Calculations on the Cl_O substitution in amorphous HfO2 and amorphous SiO2 stacked between TiN(001) electrodes with 1.7 more O atoms per nm² (11.3 Å from the electrode's outer plane at interface 1 (with the amorphous HfO2) and 0.9 Å from the boundary between the oxides, in the amorphous HfO2, at a site bonded to 3 Hf, 8.6×10¹³ per cm²) with r²SCAN (remark: one site in one model; includes a wider rearrangement of the stack; a lone defect's would differ; not checked against measurements) yield an E_form (EF = electrode Fermi level, μ referenced to molecular Cl2 and O2) of 2.80 eV.